Crystal & Case & Method & Remark & Shortest bond length Al-N [Å] & Longest bond length Al-N [Å] & Bond length Al-Cl (to the adsorbate) [Å] \\
\hline
bare AlN(10-10) & surface Al atom (bonded to 3 N, and to Cl of the adsorbate; level with the adsorbate-free surface's top heavy atom; one of 2 alike) beside reacted Si2Cl6 (split into Cl4Si2 (on Al and N) and 2 × Cl (on Al)), coverage 1.08 per nm² & r²SCAN+rVV10 & other products may be lower & 1.84 & 1.98 & 2.45 \\